formula	symmetry	functional	magnetic moment [μB per atom]
TaMnMg4N6	#43	r2SCAN	0.18
Mo3Ge2N2	#187	r2SCAN	0.00
Pt2AgAu3	Cmcm	r2SCAN+D4	0.00
CsTaSiS5	P-1	HSEsol	0.00